{"compound": "rhombohedral B2Al3P5", "space_group": "R3m", "method": "PET-OMat-S (machine-learned potential)", "formation energy per atom [eV per atom]": -0.27}
{"compound": "tetragonal ScTiAg4", "space_group": "P4/mmm", "system": "on the lattice of ScTiCu4", "method": "DFT (r2SCAN)", "DOS within ~0.2 eV of E_F [states/eV per atom]": 0.278, "near-E_F spin polarization [%]": 7.49, "largest single-site spin moment (m_max) [Bohr magnetons]": 0.514}
{"compound": "orthorhombic Mo3Ru3AgAl", "space_group": "Pmm2", "system": "+4.5% shear strain between [010] and [001]", "method": "DFT (r2SCAN)", "DOS within ~0.2 eV of E_F [states/eV per atom]": 0.890, "ΔE vs. the undeformed cell [meV atom⁻¹]": 4.418, "tangential stress [GPa]": 2.079}
{"compound": "monoclinic Pb6Zn4Se2TeS7", "space_group": "Pm", "method": "PET-OMat-S (machine-learned potential)", "VRH shear modulus G [GPa]": 18.67, "E_VRH [GPa]": 48.62, "Poisson's ratio ν_H in the Hill approximation": 0.302, "polycrystalline longitudinal elastic wave velocity v_l [km/s]": 3.228, "v_t (polycrystal) [km/s]": 1.719, "Debye characteristic temperature from elastic data [K]": 191.9}
{"compound": "cubic NaAg2AlF6", "space_group": "Fm-3m", "method": "PET-MAD-S 1.6 (machine-learned potential)", "bulk elastic modulus [GPa]": 70}
{"compound": "trigonal CuSiF6", "space_group": "P-31c", "method": "DFT (r2SCAN)", "cell length a [Å]": 4.701, "c-axis length [Å]": 8.762, "density ρ [g/cm3]": 4.073, "mean nearest-neighbor separation [Å]": 1.737}
{"compound": "hexagonal ZnS", "space_group": "P63/mmc", "method": "hybrid DFT (HSE06)", "remark": "doubtful: it includes the strain energy of another functional's geometry", "formation energy per atom [eV per atom]": -0.71, "lab value": "ZnS (phase not stated): formation enthalpy -206 kJ/mol (298 K)"}
{"compound": "rhombohedral Sn2BiNbO6", "space_group": "R3", "system": "+4.5% uniaxial strain along [11-20]", "method": "GW (G0W0@r2SCAN)", "calculated bandgap [eV]": 3.03}
{"compound": "tetragonal perovskite SrSnO3", "method": "DFT (PBEsol)", "photon energy at which the absorption coefficient reaches 10 μm⁻¹ [eV]": 3.326, "reflectivity at 589 nm [%]": 15.36, "n at 589 nm": 2.289, "extinction coefficient at 589 nm": 0.009, "n at 193 nm": 2.474, "extinction coefficient at 193 nm": 0.736}
{"compound": "trigonal Zr5Se6Te4", "space_group": "P-3m1", "system": "-0.5% biaxial strain in the (0001) plane", "method": "HSE12s+SOC", "DOS within ~0.4 eV of E_F [states/eV per atom]": 0.190}
{"compound": "Mg2SiS4", "space_group": "P-3m1", "system": "+2% uniaxial strain along [11-20], other dimensions held", "method": "DFT (r2SCAN)", "conduction-band effective mass [m0]": 0.33}
{"compound": "HNiOCl", "space_group": "Cm", "system": "spins 120° spiral", "method": "hybrid DFT (HSE06)", "largest single-site spin moment (m_max) [Bohr magnetons]": 1.684, "energy relative to the FM-initialized state [meV per Ni atom]": 5.350}
{"compound": "tetragonal Ag2AlBSe4", "space_group": "I-4", "method": "r2SCAN-L", "conduction-band effective mass [m0]": 0.16}
{"compound": "orthorhombic Au3InSb2", "space_group": "Cmcm", "system": "+1% uniaxial strain along [100]", "method": "BLYP", "DOS within ~0.4 eV of E_F [states/eV per atom]": 0.378}
{"compound": "tetragonal Mg4Bi2N", "space_group": "I4/mmm", "method": "hybrid DFT (HSE06)", "calculated bandgap [eV]": 0.00}
{"compound": "monoclinic MoRu2", "space_group": "C2/m", "system": "+3% uniaxial strain along [100]", "method": "DFT (r2SCAN)", "cell length a [Å]": 10.27, "b lattice parameter [Å]": 2.710, "c-axis length [Å]": 6.413, "density ρ [g/cm3]": 11.46, "mean nearest-neighbor separation [Å]": 2.657, "shortest bond length from Ru to its first coordination sphere [Å]": 2.640}
{"compound": "trigonal HfSn3S8", "space_group": "P3m1", "method": "rev-vdW-DF2", "conduction-band effective mass [m0]": 0.48}
{"compound": "tetragonal Ti2RuNi2Pt5", "space_group": "P4/mmm", "system": "on the lattice of Ti2RuNi2Al5", "method": "DFT (r2SCAN)", "DOS within ~0.2 eV of E_F [states/eV per atom]": 1.290}
{"compound": "trigonal Na2TeF6", "space_group": "P-31m", "system": "P-31m order with 33% unlike pairs", "method": "DFT (r2SCAN)", "atomic volume [Å³ per atom]": 12.5}
{"compound": "trigonal Ba2PbBr3I3", "space_group": "P3", "method": "DFT (PBEsol)", "atomic volume [Å³ per atom]": 33.9}
{"compound": "V8Pt", "space_group": "I4/mmm", "method": "rMS-RPBEl", "DOS within ~0.2 eV of E_F [states/eV per atom]": 1.032}
{"compound": "orthorhombic PdCu", "space_group": "Pmmn", "system": "on the lattice of PdAg", "method": "MACE-MPA-0 (machine-learned potential)", "VRH shear modulus G [GPa]": 21.30, "E_VRH [GPa]": 55.32, "Poisson's ratio ν_H in the Hill approximation": 0.299, "polycrystalline longitudinal elastic wave velocity v_l [km/s]": 2.955, "v_t (polycrystal) [km/s]": 1.583, "Debye characteristic temperature from elastic data [K]": 206.3}
{"compound": "tetragonal CoPtNi3Al5", "space_group": "I4mm", "system": "-3% biaxial strain in the (001) plane", "method": "DFT (r2SCAN)", "cell length a [Å]": 3.907, "c-axis length [Å]": 31.52, "density ρ [g/cm3]": 7.799, "mean nearest-neighbor separation [Å]": 2.459, "shortest bond length from Al to its first coordination sphere [Å]": 2.438, "distance from aluminum to the furthest atom in its first coordination sphere [Å]": 3.043}
{"compound": "orthorhombic PbHgS2", "space_group": "Amm2", "system": "at 4 GPa", "method": "DFT (LDA)", "atomic volume [Å³ per atom]": 20.9}